DFT (LDA) gives ordered NiGe₀.₅Si₀.₅ in #26 a lattice constant a of 3.362 Å, a unit cell dimension b of 5.599 Å, a lattice constant c of 5.184 Å, a crystal density of 7.424 g cm⁻³, an average nearest-neighbor distance of 2.273 Å and a shortest interatomic distance d_min of 2.250 Å. SevenNet-0 (machine-learned potential) predicts that Al₂BiLuO₆ in #146 has an aggregate shear-wave velocity V_S of 3.223 km/s and a Θ_D (elastic) of 482.4 K. DFT-PBE predicts that NbTiO₄(100) surface in #65 (slab thickness = 6.6 Å) has an electronic density of states near the Fermi level (within about 0.2 eV) of 0.453 states/eV per atom. DFT-PBE gives MgNa₄Te₂Cl₂(100) surface in #139 (slab thickness = 8.8 Å) a calculated band-gap energy of 1.2 eV. MACE-MPA-0 (machine-learned potential) gives a neutral O interstitial defect in TaZrC₂ in #123 (32-atom supercell, referenced to the pure elements) (remark: doubtful) a formation enthalpy of 0.9 eV. DFT-r2SCAN predicts that SnMgN₂(112̄0) surface in #160 (slab thickness = 10.1 Å) has an ionisation energy of 5.1 eV. PBE+SOC gives ordered TaAs₀.₅P₀.₅ in #44 an electronic density of states near the Fermi level (within about 0.2 eV) of 0.127 states/eV per atom. PBEsol+D3(BJ) predicts that ordered In₀.₈Ga₀.₂P in #44 has a CBM effective mass of 0.06 mₑ. DFT-r2SCAN gives a neutral W vacancy (next to 3 S and 3 Se) in ordered WS₁.₅Se₀.₅ in #164 (cell size N_atoms = 36) a calculated energy gap between occupied and unoccupied states of 0.000 eV. DFT-PBE predicts that ordered ZnSe₀.₅Te₀.₅(112̄0) surface in #160 (slab thickness = 8.4 Å) has an average nearest-neighbor distance of 2.488 Å, a vertical distance between the film's topmost and bottommost nuclei of 7.069 Å and a shortest interatomic distance d_min of 2.422 Å. DFT (LDA) gives Sn substituting for Si in Ni3Si in Pm-3m (1 in 8) (remark: doubtful) an electronic density of states near the Fermi level (within about 0.4 eV) of 0.563 states/eV per atom. vdW-DF-C09 predicts that a neutral Se-on-S antisite (site 2 of 2) in Zn₆S₂Se₃Te in #156 (cell size N_atoms = 36) (remark: doubtful: the cell may not be fully relaxed) has a calculated widest gap in the density of states around E_F of 0.505 eV and a calculated energy gap between occupied and unoccupied states of 0.505 eV. DFT-PBEsol gives O1-TiLiS₂(101̄0) surface (slab thickness = 11.7 Å) a γ_surf of 0.7 J m⁻². DFT-r2SCAN gives MgCdS2 in R-3m a mean atomic volume of 19 A^3/atom. rev-vdW-DF2 gives a neutral Ta vacancy in HfTaNbC3 in P3m1 (24-atom cell) an electronic density of states near the Fermi level (within about 0.4 eV) of 0.286 states/eV per atom. DFT (LDA) predicts that NiHfGeSi(100) surface in #31 (slab thickness = 3.9 Å) (remark: doubtful) has an electronic density of states near the Fermi level (within about 0.2 eV) of 0.405 states/eV per atom. SCAN gives ε-FeSi(001) surface (slab thickness = 8.9 Å) (remark: doubtful: it includes the strain energy of another functional's geometry) a γ_surf of 2.9 J m⁻². DFT-r2SCAN predicts that a neutral Pb vacancy in Pb₂Pd in #140 (Pb-rich limit, 24-atom supercell) has a formation enthalpy of 0.9 eV. MACE-MPA-0+D3(BJ) (machine-learned potential) predicts that Cd₃Zn₃Mg₂O₈ in #6 has a mean atomic volume of 14 A^3/atom. DFT-PBEsol gives ZnAg₃(111) surface in #221 (slab thickness = 11.5 Å) an average nearest-neighbor distance of 2.817 Å, a vertical distance between the film's topmost and bottommost nuclei of 9.236 Å and a shortest interatomic distance d_min of 2.806 Å. optB88-vdW predicts that a Mo-on-Ti substitution in SiTiN₂ in #166 (substitution level 1/7) has an electronic density of states near the Fermi level (within about 0.4 eV) of 0.256 states/eV per atom. DFT-PBE gives Y2TeSe in R-3m an electronic density of states near the Fermi level (within about 0.4 eV) of 0.432 states/eV per atom. HSE06@PBE predicts that scheelite-type HfGeO₄(001) surface (slab thickness = 10.6 Å) has an electron affinity (EA) of 3.6 eV. rev-vdW-DF2 gives a neutral Cs vacancy in IrLiCs₂C₆N₆ in #225 (cell size N_atoms = 32) a calculated widest gap in the density of states around E_F of 5.447 eV and a calculated energy gap between occupied and unoccupied states of 0.000 eV. DFT-PBEsol predicts that ordered Ge₀.₁₂₅Si₀.₈₇₅(010) surface in #35 (H-terminated 19.0 Å slab) (remark: doubtful: it includes the strain energy of another functional's geometry) has a γ (relative to bulk and molecular H₂) of 0.441 J m⁻². MACE-MPA-0 (machine-learned potential) gives AlIn3O6 in R3 an enthalpy of formation of -2.0 eV/atom. DFT-PBE gives ordered InP₀.₅Sb₀.₅(112̄0) surface in #156 (slab thickness = 6.6 Å) an ionisation energy of 5.0 eV. DFT (LDA) gives NbTaCN(010) surface in #8 (slab thickness = 9.0 Å) an electronic density of states near the Fermi level (within about 0.2 eV) of 0.580 states/eV per atom. MACE-MPA-0 (machine-learned potential) predicts that PdPt3Se8 in R-3 has a bulk modulus K of 88 GPa. DFT-PBE gives ordered Si₀.₅Ge₀.₅(112̄0) surface in #156 (H-terminated 4.0 Å slab) a γ (relative to bulk and molecular H₂) of 0.207 J m⁻². MACE-MPA-0 (machine-learned potential) predicts that Sn₂CdZn₃O₈ in #6 has an isotropic shear modulus μ (Hill approximation) of 39.75 GPa, a Young's modulus E in the Hill approximation of 108.4 GPa and a highest Γ-point phonon frequency of the simulation cell of 675.8 cm-1. GFN1-xTB (tight binding) gives Be6Te5Se in Cm a mean atomic volume of 21 A^3/atom.